First-principles data

m-hafnia, S_O–Ti_Hf center, charge +1, spin 1/2, on the O site with 3 Hf at a mean 2.08 Å, about C1 symmetry, nucleus: Hf with 6 O at 2.03 to 2.21 Å and 1 S at 2.87 Å, 2.87 Å from the atom with the most spin by DD-PBE0 on HSE06 geometries (remark: this charge is never the stable one; the isotropic part lacks core polarization) → isotropic component of the ¹⁷⁷Hf hyperfine tensor 10.1 MHz, axial part (A∥ − A_iso)/2 of the ¹⁷⁷Hf hyperfine tensor 3.97 MHz